| crystal | space group | case | method | AIMD crystal volume at 1800 K [Å³/atom] |
|---|---|---|---|---|
| LaPt5 | P6/mmm, no. 191 | temperature: 1800, phases: crystal | r2SCAN | 19.81 |